According to GW (G0W0 from PBE), rock-salt BaO (Fm3̄m) has a calculated energy gap of 3.29 eV. Measurements on it find a band gap of 4.2 eV (single crystal).
At the r²SCAN+D3(BJ) level, CdZn3Te4 (P-43m) shows an isotropic shear modulus μ (Hill approximation) of 21.43 GPa, a Young's modulus (Voigt–Reuss–Hill average) of 56.16 GPa, a c11 of 67.65 GPa, a c12 of 40.26 GPa and a c44 of 28.93 GPa.